DFT results

r2SCAN predicts that Sr3CdPdO6 [R-3c] has an electron effective mass of 4.70 m_e.
r2SCAN+rVV10 predicts that Cs3PaPu2Te6 [C2/m] has a computed band gap with spin-orbit coupling of 0.00 eV.